Simulation summary

Task: estimate the LDA result for Ta4AuC2P (space group P-6m2).
Answer: electronic density of states near the Fermi level (within about 0.2 eV) 0.377 states/eV per atom

Task: estimate the BEEF-vdW result for Ag2La3In (space group P4/mmm) (remark: doubtful: the average over energy may be far from the value at the Fermi level itself, and can even change the other way).
Answer: electronic density of states near the Fermi level (within about 0.2 eV) 1.172 states/eV per atom

Q: What does r2SCAN give for CsCl-type FeSi (+2% biaxial strain parallel to (001))?
A: The electronic density of states near the Fermi level (within about 0.2 eV) is 0.272 states/eV per atom, the strain energy per atom is 13.94 meV/atom and the ⟨σ$_{∥}$⟩ (tension positive) is 10.63 GPa.

Task: estimate the r2SCAN result for AlAu$_{2}$Zn (space group #194).
Answer: electronic density of states near the Fermi level (within about 0.2 eV) 0.190 states/eV per atom

Task: estimate the HISS+SOC result for ZnAuPtSr (space group #160) (constrained to the SrPtCuZn lattice).
Answer: electronic density of states near the Fermi level (within about 0.2 eV) 0.281 states/eV per atom

Q: What does r2SCAN give for φ-In$_{2}$Ag?
A: The electronic density of states near the Fermi level (within about 0.2 eV) is 0.380 states/eV per atom, the direction-averaged Drude plasma frequency is 8.160 eV, the Drude ħω_p (ab-plane component) is 8.354 eV, the bare c-axis plasma frequency ω$_{p}$,c is 7.757 eV, the mean ρ$_{0}$ × λ over crystal directions is 9.588 10⁻¹⁶ Ω m² and the ab-plane ρ × λ is 9.193 10⁻¹⁶ Ω m².

Q: What does r²SCAN+D3(BJ) give for GeP (space group R-3m) (on the lattice of SiP)?
A: The electronic density of states near the Fermi level (within about 0.2 eV) is 0.037 states/eV per atom.

Q: What does PBEsol give for Ce2O2Se (space group P-3m1)?
A: The electronic density of states near the Fermi level (within about 0.2 eV) is 2.217 states/eV per atom, the spin polarization near E$_{F}$ is 88.73 % and the maximum local spin moment is 0.858 μ_B.

Task: estimate the AM05 result for CaAgCuSi2 (space group I-4m2) (at 4.5 GPa).
Answer: electronic density of states near the Fermi level (within about 0.2 eV) 0.269 states/eV per atom

Task: estimate the PBEsol result for RuNbZr$_{2}$N$_{4}$ (space group #25).
Answer: electronic density of states near the Fermi level (within about 0.2 eV) 0.595 states/eV per atom, G$_{VRH}$ 71.47 GPa, modulus of elasticity (Hill average) 194.6 GPa, Voigt-Reuss-Hill Poisson ratio ν$_{VRH}$ 0.361, longitudinal sound velocity v$_{l}$ (polycrystalline) 6.448 km/s and transverse sound velocity v$_{t}$ of the polycrystalline aggregate 3.005 km/s

Task: estimate the SOGGA11 result for AlGa$_{3}$N$_{3}$As (space group #6) (constrained to the In$_{3}$AlN$_{3}$As lattice).
Answer: electronic density of states near the Fermi level (within about 0.2 eV) 0.067 states/eV per atom

Q: What does PBEsol give for NaEu$_{4}$Ba (space group #123)?
A: The electronic density of states near the Fermi level (within about 0.2 eV) is 1.735 states/eV per atom, the spin polarization near E$_{F}$ is 41.82 %, the G$_{VRH}$ is 8.23 GPa, the modulus of elasticity (Hill average) is 20.37 GPa, the elastic stiffness coefficient c$_{11}$ is 26.94 GPa and the elastic stiffness coefficient c$_{12}$ is 1.80 GPa.